CdPbO2, sheet by PBEsol => orientationally averaged effective hole mass (harmonic average) 0.574 m_0
SnCO4 (space group I-4) by PBE (remark: doubtful) => orientationally averaged effective hole mass (harmonic average) 3.255 m_0